Compound & System & Functional & Remark & Electron-impact ionization rate coefficient (Maxwellian electrons, kT = 2 eV) [m³/s] & Electron-impact ionization rate coefficient (Maxwellian electrons, kT = 3 eV) [m³/s] & Electron-impact ionization rate coefficient (Maxwellian electrons, kT = 5 eV) [m³/s] & Electron-impact ionization rate coefficient (Maxwellian electrons, kT = 10 eV) [m³/s] \\
\hline
gaseous InClI2 & name: chlorodiiodoindium & binary-encounter-Bethe (BEB) theory on G0W0 levels//ωB97X-D3(BJ) & not checked against measurements & 7.1e-16 & 5.6e-15 & 3.3e-14 & 1.5e-13 \\